Calculated properties

| compound | space group | case | functional | result |
|---|---|---|---|---|
| tetragonal Ge₂SiC | P4̄m2 | - | GFN1-xTB (tight binding) | electronic DOS in a window of about ±0.2 eV centered on the Fermi energy 0.095 states/eV per atom |
| tetragonal Al₂ZnW | I4̄m2 | -2% (001) biaxial strain | WC+SOC | electronic DOS in a window of about ±0.2 eV centered on the Fermi energy 0.136 states/eV per atom |
| GaZr₂C MAX phase | - | - | optB88-vdW | electronic DOS in a window of about ±0.2 eV centered on the Fermi energy 0.381 states/eV per atom |
| monoclinic IrAl₂ | C2/m | in the Al₂Cu lattice | DFT-PBEsol | electronic DOS in a window of about ±0.2 eV centered on the Fermi energy 0.393 states/eV per atom; isotropically averaged Drude plasma energy 4.758 eV; ρ_0λ averaged over transport directions 13.31 10⁻¹⁶ Ω m² |